DFT results

According to HSE06-D3(BJ)//r2SCAN+rVV10 with a ωB97M-V cluster correction, the etch step (*N)2(*NH)SiCl + HF(g) + HF(g) → (*N)(*NH)SiClF + *NH + HF(g) (HF breaking the Si-N back bond (to *N), with a second HF as the proton's relay) on β-Si3N4(0001) surface with 6.0 Cl atoms and 6.0 NH groups per nm² (lateral cell size: 1.50 nm²) (remark: not checked against measurements; a better way to the gas may need less) has an E_des of the gaseous product of 0.21 eV.